DFT results

compound	symmetry	system	functional	remark	result
Mg1 Pd2 Pt1	P4/mmm	-2% equibiaxial strain in (001)	DFT (PBEsol)	doubtful	ΔE vs. the undeformed cell 5.673 meV atom⁻¹
S2 Se3 Zn5	Imm2	uniaxially strained by +2.4% along [010]	DFT (PBEsol)	-	ΔE vs. the undeformed cell 3.106 meV atom⁻¹; uniaxial normal stress (compression negative) 1.961 GPa
In2O3	C2/m	+3% uniaxial strain along [100], other dimensions held	r2SCAN meta-GGA	-	ΔE vs. the undeformed cell 6.555 meV atom⁻¹; uniaxial normal stress (compression negative) 5.282 GPa
2H-WS2	P63/mmc	uniaxially strained by +2.25% along [11-20]	vdW-DF-cx	-	ΔE vs. the undeformed cell 6.149 meV atom⁻¹; uniaxial normal stress (compression negative) 4.868 GPa
Al1 As1 In1 P1	Pmm2	uniaxially strained by -0.75% along [001]	r2SCAN+D3(BJ)	-	ΔE vs. the undeformed cell 0.278 meV atom⁻¹; uniaxial normal stress (compression negative) -0.493 GPa
LiO	P-62m	+3% uniaxial strain along [1-100]	optB88-vdW	-	ΔE vs. the undeformed cell 3.382 meV atom⁻¹; uniaxial normal stress (compression negative) 4.247 GPa
Ge7 Si1 Sn4	P3m1	-1% equibiaxial strain in (0001)	MACE-MPA-0 (machine-learned potential)	-	ΔE vs. the undeformed cell 1.847 meV atom⁻¹; mean in-plane stress (negative in compression) -1.115 GPa
Al3 C2 Ga1 O2	Fmm2	uniaxially strained by -1.6% along [010]	DFT (PBEsol)	-	ΔE vs. the undeformed cell 2.015 meV atom⁻¹; uniaxial normal stress (compression negative) -3.558 GPa
Hf2TiN2	R-3m	+3.38% shear strain between [0001] and [1-100]	BEEF-vdW	-	ΔE vs. the undeformed cell 5.473 meV atom⁻¹; τ 3.694 GPa
As1 B2 N1	P-4m2	+1% equibiaxial strain in (001)	GFN1-xTB (tight binding)	-	ΔE vs. the undeformed cell 2.520 meV atom⁻¹; mean in-plane stress (negative in compression) 4.188 GPa
chalcopyrite CdSiAs2	-	+3% [110]/[001] shear strain	r2SCAN+rVV10	-	ΔE vs. the undeformed cell 3.157 meV atom⁻¹; τ 1.422 GPa
F1 I2 Y1	P63/mmc	-3% equibiaxial strain in (11-20)	rVV10	-	ΔE vs. the undeformed cell 10.17 meV atom⁻¹; mean in-plane stress (negative in compression) -2.049 GPa